Simulation summary

At the PBEsol level, an Ag interstitial in monoclinic hafnium dioxide (space group No. 14) (in the lowest-energy configuration along its migration path) (remark: a rival form or path lies close; not checked against measurements) shows a lowest principal value of the elastic dipole (positive if it expands the crystal) (charge +1, Fermi level at the valence band top) of 7.5 eV, a middle principal value of the elastic dipole (positive if it expands the crystal) (charge +1, Fermi level at the valence band top) of 13.9 eV and a highest principal value of the elastic dipole (positive if it expands the crystal) (charge +1, Fermi level at the valence band top) of 17.8 eV.
According to DD-r2SCAN, a Cu interstitial in 4H-carborundum (space group No. 186) (most favourable atomic arrangement for each defect charge) (remark: not checked against measurements) has a lowest principal value of the elastic dipole (positive if it expands the crystal) (charge +1, Fermi level at the valence band top) of 11.7 eV, a middle principal value of the elastic dipole (positive if it expands the crystal) (charge +1, Fermi level at the valence band top) of 16.2 eV and a highest principal value of the elastic dipole (positive if it expands the crystal) (charge +1, Fermi level at the valence band top) of 16.2 eV.
At the HSE06 level, a substitutional Pt dopant in elemental silicon (most favourable atomic arrangement for each defect charge) shows a lowest principal value of the elastic dipole (positive if it expands the crystal) (charge +1, Fermi level at the valence band top) of -3.9 eV, a middle principal value of the elastic dipole (positive if it expands the crystal) (charge +1, Fermi level at the valence band top) of -3.2 eV and a highest principal value of the elastic dipole (positive if it expands the crystal) (charge +1, Fermi level at the valence band top) of 4.7 eV.